DFT results

## Mn1 O6 Sr2 U1 in Fm-3m, cubic
DFT (r2SCAN) results
formation energy: -3.07 eV/atom

## Ti3VC4 in Cmmm
DFT (PBEsol) results
formation energy: -0.81 eV/atom

## Hg1 Te1 in P4_2/mnm, tetragonal
AM05 results
remark: doubtful: it includes the strain energy of another functional's geometry
formation energy: -0.14 eV/atom
expt.: Hg1 Te1 (F-43m): formation enthalpy = -33.9 kJ/mol (298 K)

## Cu6 Fe2 S8 Zr1 in P-4m2, tetragonal
DFT (r2SCAN) results
remark: not the ground state
formation energy: -0.61 eV/atom

## C20H10N4S2 in P-1, triclinic
rVV10 results
formation energy: 0.01 eV/atom

## C1 Ge6 Pb1 Si6 in R3m, rhombohedral
SG4 results
remark: doubtful: it includes the strain energy of another functional's geometry
formation energy: 0.33 eV/atom

## Au1 K3 Na2 O2 Te1 in P-4m2, tetragonal
r²SCAN+D3(BJ)-ATM results
formation energy: -1.17 eV/atom

## Be1 Cd3 Pb2 Se6 in P3m1, trigonal
DFT (r2SCAN) results
formation energy: -0.58 eV/atom